Computed values

Compound & Symmetry & System & Theory & Remark & Result & observed \\
\hline
CoMnNiPt & Pmmm & - & PET-OMat-S (machine-learned potential) & - & formation energy per atom -0.17 eV per atom & - \\
Pd$_{3}$Sc$_{2}$Y & P4/mmm & at p = 10 GPa & DFT (r2SCAN) & - & volumetric change -7.247 % & - \\
S$_{5}$Se$_{2}$TeZr$_{4}$ & P3m1 & - & GFN1-xTB (tight binding) & doubtful: it relaxed to a cell whose proportions differ from the given one's by over 8% & average volume per atom 22.2 Å³ per atom & - \\
MoNi$_{2}$Si$_{4}$Zr & P4mm & - & vdW-DF3-opt2 & - & average volume per atom 14.1 Å³ per atom & - \\
CrO$_{2}$Sn & P6$_{3}$/mmc & udud magnetic order & DFT (LDA) & - & net magnetic moment μ 0.00 μ_B/atom & - \\
FeMn$_{3}$Sc$_{2}$ & P6$_{3}$/mmc & - & DFT-PBEsol & - & bulk modulus 179 GPa & - \\
C$_{3}$HfTa$_{2}$V & R3m & (0001) plane strained biaxially by +1% & DFT (r2SCAN) & - & cell parameter a 3.151 angstrom; lattice constant c 30.09 angstrom; density ρ 12.08 g/cm³; ⟨d$_{NN}$⟩ 2.174 angstrom; shortest center-to-vertex distance in the Ta coordination polyhedron 2.218 angstrom; maximum distance from Ta to its first-shell neighbors 2.310 angstrom & - \\
Ti2Co3Ni2Al3 & P4mm & on the lattice of Ti2Ru3Ni2Al3 & MN15-L & doubtful & density of electronic states g(E) within roughly 0.2 eV on either side of the Fermi level 0.483 states/eV per atom; spin polarization near E$_{F}$ 19.74 %; largest on-site spin moment 1.878 μB & - \\
B$_{3}$N$_{3}$P$_{2}$Sb$_{2}$ & R3m & - & MS0 & - & density of electronic states g(E) within roughly 0.2 eV on either side of the Fermi level 0.201 states/eV per atom & - \\
C$_{8}$H$_{32}$B$_{6}$CrO$_{2}$ & P2$_{1}$/c & at p = 3 GPa & DFT (r2SCAN) & not the ground state; doubtful: the run may have ended in a false, metastable or unconverged electronic or spin state & net magnetic moment μ 0.04 μ_B/atom & - \\
C$_{2}$Zr$_{3}$ & P4/mbm & constrained to the Zr$_{3}$B$_{2}$ lattice & DFT (r2SCAN) & - & density of electronic states g(E) within roughly 0.2 eV on either side of the Fermi level 0.692 states/eV per atom & - \\
Ca$_{2}$FeNi$_{3}$P$_{4}$ & P-4m2 & - & PET-OMat-S (machine-learned potential) & not the ground state & bulk modulus 112 GPa & - \\
Mo$_{2}$Ni & I4/mcm & (001) plane strained biaxially by -1.6% & PET-OMAD-S (machine-learned potential) & - & elastic strain energy 8.446 meV atom⁻¹; ⟨σ$_{∥}$⟩ (tension positive) -6.125 GPa & - \\
AuGe$_{2}$Pd$_{8}$ & C2/m & - & MACE-MPA-0 (machine-learned potential) & - & Voigt–Reuss–Hill shear modulus 40.24 GPa; Hill-averaged Young's modulus 110.1 GPa; Voigt-Reuss-Hill Poisson ratio ν$_{VRH}$ 0.368; isotropic aggregate V$_{P}$ 4.101 km/s; transverse elastic wave velocity in the polycrystal 1.873 km/s; Debye temperature Θ$_{D}$ from the average sound velocity 250.9 K & - \\
HfPb$_{4}$S$_{12}$Zr$_{3}$ & Pm & - & MS2 & doubtful: it includes the strain energy of another functional's geometry & formation energy per atom -1.21 eV per atom & - \\
GaNiRu$_{2}$Zr$_{4}$ & R-3m & -0.8% uniaxial strain parallel to [0001] & DFT (r2SCAN) & - & average lateral strain 0.293 % & - \\
BiInS$_{2}$ & C2/m & at p = 6 GPa & DFT (r2SCAN) & - & density of electronic states g(E) within roughly 0.2 eV on either side of the Fermi level 0.117 states/eV per atom & - \\
CdRu$_{4}$Y$_{6}$Zn & P4/mmm & at p = 2 GPa & DFT (r2SCAN) & - & calculated electronic band gap 0.00 eV & - \\
Hg$_{2}$Mg$_{3}$S$_{4}$Se & R3m & - & DFT (r2SCAN) & - & formation energy per atom -1.03 eV per atom & - \\
CoGeMn$_{2}$ & P4/mmm & - & hybrid DFT (HSE06) & doubtful: it relaxed to a cell whose proportions differ from the given one's by over 8% & formation energy per atom -0.26 eV per atom & - \\
Mg3Ag2P2S & P4/mmm & - & PET-OMAD-S (machine-learned potential) & - & formation energy per atom -0.52 eV per atom & - \\
CsCl-type FeRh & - & constrained to the RhGa lattice & r2SCAN+SOC & - & density of electronic states g(E) within roughly 0.2 eV on either side of the Fermi level 0.874 states/eV per atom; largest on-site spin moment 3.389 μB; maximum absolute m$_{orb}$ over all atomic sites 0.065 μB & unstrained FeRh (ordered, Pm-3m): ordered moment = 3.1 μB (for Fe, ferromagnetic phase, approximate) \\
C$_{4}$Hf$_{2}$NbSi & P3m1 & - & DFT-PBEsol & - & calculated electronic band gap 0.00 eV & - \\
O1-NiO$_{2}$ & P-3m1 & -3% uniaxial strain parallel to [0001] & optB86b-vdW & doubtful: it relaxed to a cell whose proportions differ from the given one's by over 8% & calculated lowest direct band-gap energy E$_{dir}$ 0.890 eV & - \\